crystal	system	theory	remark	initial-state O 1s core-level binding energy shift relative to the O average in the defect-free film [eV]	O 1s binding energy shift without final-state effects, relative to the same atom in the absence of the defect [eV]
reduced-density amorphous InGaZnO4 (ρ = 4.75 g cm⁻³)	O atom (bonded to 2 Ga and 1 Zn; 3.44 Å from the defect) at interstitial H (charge -1; as a hydroxyl; nearest metals Ga at 2.6 Å, In at 2.9 Å, In at 3.0 Å, Ga at 3.8 Å and Zn at 3.8 Å)	r2SCAN	not checked against measurements; a learned potential made the glass; metals trap two of the electrons, and in HSE06 such forms are almost never as stable as charge +1; without the cell's charged background, about 0.2 eV higher per unit of positive charge; with the core hole its sign may differ	0.85	-0.39